{"formula": "LiZn2AlO4", "sg": "I-42m", "case": "Pb_{Al}, 1-in-5 replacement", "xc": "DFT-r2SCAN", "lattice constant a [Å]": 4.500, "lattice constant c [Å]": 8.898, "mean distance from the doped site to its 4 nearest neighbours [Å]": 2.189, "change in volume per atom [%]": 3.355}
{"formula": "L12 TiIr3", "sg": "Pm-3m", "case": "(111) surface, 4.4 Å film", "xc": "DFT-HSE06", "remark": "doubtful: it includes the strain energy of another functional's geometry", "surface energy [J/m²]": 2.71}
{"formula": "Cs2VCl4Br2", "sg": "I4/mmm", "xc": "DFT (LDA)", "remark": "doubtful: it includes the strain energy of another functional's geometry", "formation energy [eV per atom]": -1.72}
{"formula": "Ca3Pt2Ga9", "sg": "C2/m", "xc": "HSE12s", "density of states within about 0.4 eV of the Fermi level [states/eV per atom]": 0.264}
{"formula": "TaW3Se7Te", "sg": "P3m1", "xc": "OFR2", "density of states within about 0.4 eV of the Fermi level [states/eV per atom]": 0.258}
{"formula": "(1 0 0)-oriented Sr2Zn3As2O2 surface", "sg": "I4/mmm", "case": "film thickness 6.1 Å", "xc": "DFT-HSE06", "surface energy [J/m²]": 0.94}
{"formula": "Mg3ZnO4", "sg": "C2/m", "case": "neutral Zn interstitial, 32-atom cell", "xc": "DFT-r2SCAN", "largest shift of a host atom [Å]": 0.301}
{"formula": "Cu2Ge", "sg": "P4/nmm", "xc": "DFT-HSE06", "density of states within about 0.2 eV of the Fermi level [states/eV per atom]": 0.279}
{"formula": "Y3Rh2NiIn3", "sg": "P-62m", "xc": "HISS", "theoretical band gap [eV]": 0.00}
{"formula": "La4N2Se3", "sg": "C2/c", "case": "Cl_{Se} (14-fold site), 1-in-12 replacement", "xc": "PET-OMat-S+D3(BJ) (machine-learned potential)", "substitution energy [eV]": -0.85}
{"formula": "WP2", "sg": "Cmc21", "xc": "DFT-HSE06", "density of states within about 0.4 eV of the Fermi level [states/eV per atom]": 0.132}
{"formula": "Cu2CdSiS4", "sg": "I-42m", "xc": "DFT-PBEsol", "elastic constant C13 [GPa]": 70.99, "elastic constant C33 [GPa]": 104.7, "elastic constant C44 [GPa]": 41.24, "Poisson's ratio (Hill average)": 0.339, "longitudinal speed of sound in a polycrystal [km/s]": 5.368, "transverse speed of sound in a polycrystal [km/s]": 2.651}
{"formula": "Ni2Zr2Ge3", "sg": "Cmcm", "xc": "DFT-r2SCAN", "formation energy [eV per atom]": -0.65}
{"formula": "(11-20)-oriented BaTiH4 surface", "sg": "R-3m", "case": "film thickness 5.2 Å", "xc": "BLYP", "remark": "doubtful: it includes the strain energy of another functional's geometry", "surface energy [J/m²]": -0.16}
{"formula": "(1 0 1)-oriented Ti4CoGe3 surface", "sg": "I4/mcm", "case": "film thickness 8.8 Å", "xc": "r2SCAN+rVV10", "remark": "doubtful: it includes the strain energy of another functional's geometry", "surface energy [J/m²]": 2.09}
{"formula": "SnGe8C", "sg": "Cm", "xc": "DFT-HSE06", "formation energy [eV per atom]": 0.27}